DFT results

aluminum indium selenide AlInSe2 (Cm, No. 8)
functional: DFT (LDA)
remark: doubtful: it includes the strain energy of another functional's geometry
energy of mixing from InSe and AlSe in the R3m structure: -18.27 meV/atom